| formula | space group | theory | ΔE_f [eV per atom] |
|---|---|---|---|
| Sr3Pd2As3 | No. 63 | DFT-r2SCAN | -1.1 |